First-principles data

| crystal | symmetry | case | method | remark | result |
|---|---|---|---|---|---|
| rhombohedral RuNi₂Cu | R3m | - | GAM | - | calculated band gap E_g 0.00 eV |
| hexagonal FrMnBr₃ | P6₃/mmc | - | GGA-PBEsol | not the ground state | conduction-band effective mass 1.37 m_e |
| tetragonal Hf₄FeSi (101) | P4/mcc | 8.2 Å thick film | r²SCAN | - | WF 3.85 eV |
| rhombohedral Sc₈C₃Se₄O | R-3m | neutral H in an interstitial position, 32-atom supercell | r²SCAN | - | largest displacement magnitude among host-lattice atoms 0.103 Å |